First-principles data

HISS run on O vacancy with added H near the HfO₂/Ge(001) interface, 0.4 Å into the amorphous HfO₂ from interface 1, the upper (001) face of germanium against HfO₂ (remark: one site in one model; shallow levels aren't counted; the passivant doesn't stay bonded at the defect; includes a wider rearrangement of the stack) finished: equilibrium charge state at EF = E_VBM of Ge = 3 e, equilibrium defect charge for the Fermi level at EC of Ge = 1 e
HISS run on a Ge vacancy near the interface of GeO2 on Ge(001), 3.5 Å into the Ge from interface 1, at a site bonded to 4 Ge (remark: one site in one model; shallow levels aren't counted; a nearby site is lower; a lower state of another sort isn't counted) finished: equilibrium charge state at EF = E_VBM of Ge = -1 e, equilibrium defect charge for the Fermi level at EC of Ge = -2 e